{"compound": "Ca3Cu3As2Sb", "space_group": "P-62m", "method": "HSEsol", "calculated E_gap [eV]": 0.26}
{"compound": "Co2WAl2", "space_group": "I4/mmm", "method": "DFT-LDA", "V/N [Å3/atom]": 12.8}
{"compound": "RbKMnF₆", "space_group": "F4̄3m", "system": "noncoplanar tetrahedral spin state", "method": "HSE06 hybrid DFT", "total magnetic moment per atom [μB/atom]": 0.00}
{"compound": "Ta₂Ru₄CoNi", "space_group": "P4/mmm", "system": "ε_[001] = -2%, uniaxial", "method": "DFT (PBEsol)", "density of states within about 0.2 eV of the Fermi energy [states/eV per atom]": 1.037, "uniaxial stress (tension positive) [GPa]": -3.540}
{"compound": "NbRuFeIn", "space_group": "F4̄3m", "method": "HSE06 hybrid DFT", "νH": 0.262, "longitudinal wave velocity of the polycrystalline aggregate [km/s]": 6.179, "vt (polycrystal) [km/s]": 3.510, "θD from the mean sound velocity [K]": 470.9}
{"compound": "MoPdSe₄", "space_group": "P2₁/c", "method": "DFT (PBEsol)", "bulk elastic modulus [GPa]": 117}
{"compound": "wurtzite magnesium selenide", "system": "ε_[112̄0] = -2.25%, uniaxial", "method": "PET-MAD-S 1.6 (machine-learned potential)", "V/N [Å3/atom]": 26.2}
{"compound": "VSSe", "space_group": "Cm", "method": "r²SCAN+D3(BJ)", "V/N [Å3/atom]": 18.9}
{"compound": "LiIn₃P₂Te₂", "space_group": "P4̄m2", "method": "SevenNet-l3i5 (machine-learned potential)", "remark": "without LO-TO splitting", "maximum zone-center phonon frequency (no LO-TO splitting) [1/cm]": 323}
{"compound": "PbCd₂ZnSe₄", "space_group": "Cm", "method": "MACE-MPA-0 (machine-learned potential)", "remark": "without LO-TO splitting", "maximum zone-center phonon frequency (no LO-TO splitting) [1/cm]": 191}
{"compound": "PbTeWO6", "space_group": "P3", "method": "DFT (PBEsol)", "minimum optical phonon frequency ω_min at the Γ point (imaginary modes negative) [1/cm]": 70.18, "direction-averaged optical dielectric constant": 5.596, "polarization-averaged long-wavelength refractive index": 2.365, "ne − no": -0.422}
{"compound": "Co₇Au", "space_group": "Fm3̄m", "method": "DFT-LDA", "density of states within about 0.2 eV of the Fermi energy [states/eV per atom]": 1.168, "electron spin polarization in an energy window around EF [%]": -75.06, "largest local spin magnetic moment μ_spin [μ_B]": 1.631}